First-principles data

r2SCAN+rVV10 gives the etch step *Ir + *OH + HCl(g) → *Ir-Cl + H2O(g) (HCl turning OH into H2O; once the site has reacted with 1 HCl) on Ir(111), with a quarter layer of O in fcc hollows (2×2) (1.02 nm² supercell) a length of the new Ir-Cl bond in the product of 2.30 Å.